Computed values

Crystal, System, Theory, Remark, "net energy change after the Xe impact: relaxed slab with the Xe plus whatever left it at rest, minus pristine slab plus free Xe [eV]"
Si(100)-(2×1):F with one F per dimer Si atom, "one impact of a neutral 25 eV Xe atom, incident along the normal, on a line that passes 1.31 Å from Si 2.5 Å below the top and 0.63 Å from Si 3.9 Å below the top, slab at 0 K", PBEsol on r²SCAN geometries, "not checked against measurements; a longer run might end differently; one trajectory, not a mean", 9.18